Calculated properties

Nb2CoLaO7Cl (P4/mmm) was studied in PBEsol, where its magnetic moment equals 0.3 Bohr magnetons per atom. Within ωB97X, FeO4 (C2/c) (P = 1.5 GPa) is found to have a strong-absorption edge at α = 10 × 10⁴ cm⁻¹ of 6.657 eV, a spectral reflectance at 589 nm of 14.51 %, a refractive index at a wavelength of 589 nm of 2.230, an imaginary part of the refractive index at 589 nm of 0.000, a refractive index at a wavelength of 193 nm of 3.241 and an imaginary part of the refractive index at 193 nm of 0.001. Pt3Fe5 (I-4m2) was studied in MACE-MPA-0 (machine-learned potential), where its mean atomic volume equals 14 Å3/atom. Within WC, SnCuPd2 (Pmma) (remark: doubtful: it includes the strain energy of another functional's geometry) is found to have a ΔH_f of -0.3 eV atom⁻¹. Within SCAN+rVV10, GeSi6C3 (R3m) (P = 1.5 GPa) (remark: doubtful: the cell's symmetry or starting geometry may have kept it from a lower structure) is found to have an electronic density of states near the Fermi level (within about 0.2 eV) of 0.274 states/eV per atom. Within r2SCAN, Al3CuAg2 (P3m1) is found to have a mean atomic volume of 16 Å3/atom. Within LDA+SOC, VTiB2 (Amm2) is found to have an electronic density of states near the Fermi level (within about 0.2 eV) of 0.480 states/eV per atom and an average Fermi velocity of 3.565 10⁵ m/s. Mg2Ti4CN (P-3m1) was studied in PBEsol+DMFT, where its theoretical E_gap equals 0.0 eV. GaZn2AuCa (I4mm) was studied in PBEsol (remark: without LO-TO splitting), where its ω_max(Γ) equals 207 cm^-1. Within PBEsol, rhombohedral NbKO3 (R3m) (shear strain of +2.25% between the [11-20] and [1-100] directions) is found to have a strain energy per atom of 1.459 meV atom⁻¹ and a shear stress component of 1.629 GPa. Cu3Au5 (I4mm) (P = 8 GPa) was studied in HSE03, where its electronic density of states near the Fermi level (within about 0.2 eV) equals 0.228 states/eV per atom. Within PBEsol, GdCsS2 (R-3m) is found to have a maximum spin magnetic moment on a single atom of 6.892 μ_B. Fe4UC4 (I4/m) was studied in LDA+SOC, where its theoretical E_gap equals 0.0 eV. CuAuLu2 (Pmc2_1) was studied in r2SCAN+D3(BJ), where its mean atomic volume equals 21 Å3/atom. Within rMS-RPBEl, MnCoZn2 (P4/mmm) is found to have a theoretical E_gap of 0.0 eV. Within GFN1-xTB (tight binding), ScB3N4 (Cm) is found to have a mean atomic volume of 8 Å3/atom. PbMgNaCs (Ama2) (-0.75% uniaxial deformation along [001]) was studied in r2SCAN, where its mean atomic volume equals 42 Å3/atom. Sr2BaO3 (C2/c) was studied in HSE06, where its ΔH_f equals -2.7 eV atom⁻¹. Within HSE06, Cu5NiMo (Cm) (same cell size and shape as CoNiCu5) is found to have an electronic density of states near the Fermi level (within about 0.2 eV) of 0.426 states/eV per atom. Within LDA, AlNi2Ti (Fm-3m) is found to have a mean atomic volume of 12 Å3/atom. Within PET-OMAD-S (machine-learned potential), CaCoGe (P4/nmm) (at 6 GPa) is found to have a compression modulus of 95 GPa. Li6LaSc (P4/mmm) was studied in PET-OMAD-S (machine-learned potential) (remark: doubtful: it relaxed to a cell whose proportions differ from the given one's by over 8%; without LO-TO splitting), where its ω_max(Γ) equals 321 cm^-1. Li5NiTi2 (I4/mmm) (same cell size and shape as Ti2NiZn5) was studied in r2SCAN, where its average nearest-neighbour interatomic distance equals 2.550 Å and its mean bond length between the Li site and its 12 nearest neighbours equals 2.677 Å. Within r2SCAN, ZnAl2SnN4 (Pm) (Pm order with 46% unlike pairs) is found to have a mean atomic volume of 12 Å3/atom.